Simulation summary

When rhombohedral Ni1 O3 Si1 (R-3) is calculated with DFT (PBEsol) (remark: without LO-TO splitting), the maximum zone-center phonon frequency (no LO-TO splitting) is 752 1/cm.